{"formula": "NdRh₃C (neodymium rhodium carbide)", "sg": "#221", "xc": "r²SCAN", "position of the reflectivity dip [nm]": 690, "reflectance R(λ_dip) [%]": 49}
{"formula": "Sc-Ti compound Sc₂Ti", "sg": "#12", "xc": "r²SCAN", "V/N [Å^3/atom]": 22.4}
{"formula": "Co-Pd-Au compound CoPd₂Au", "sg": "#123", "xc": "r²SCAN", "average Bader volume of Co [Å³]": 10.8, "average Bader volume of Pd [Å³]": 15.4, "average Bader volume of Au [Å³]": 17.2}
{"formula": "Hf₃CBi₂", "sg": "#71", "xc": "r2SCAN+rVV10", "Hf 5d orbital occupancy per atom": 3.0, "band center ε_5d − E_F of occupied Hf states [eV]": -2.86, "C 2p orbital occupancy per atom": 3.3, "band center ε_2p − E_F of occupied C states [eV]": -4.24, "Bi 6s orbital occupancy per atom": 1.8, "band center ε_6s − E_F of occupied Bi states [eV]": -11.09}